Calculated properties

## WMoSe4 (space group C2/m), sheet, 1 layer
DFT (LDA) results
ionisation energy: 5.67 eV

## InAl2Sb3 (space group I-4m2), (100) slab, d_slab = 11.1 Å
DFT-PBEsol results
ionisation energy: 4.72 eV

## Si5CGe4 (space group R3m), (11-20) slab, d_slab = 3.8 Å
DFT (LDA) results
ionisation energy: 5.15 eV

## AlBiO3 (space group R-3), (11-20) slab, d_slab = 5.0 Å
PBE+D3(BJ) results
ionisation energy: 5.95 eV